Computed values

1. the gas-phase dissociative ionization e⁻ + SnCl3(NCO) → SnCl2(NCO)⁺ + Cl + 2 e⁻: PBE0-D3(BJ)//ωB97X-D3(BJ) (remark: not checked against measurements) thermochemical reaction threshold ΔE(0 K) 12.15 eV